Computed values

trigonal BaLaMg<sub>2</sub>Sn<sub>2</sub> (space group P-3m1, #164); r²SCAN; real dielectric function ε<sub>1</sub>(633 nm) 6.0; imaginary part of the dielectric function at 633 nm 15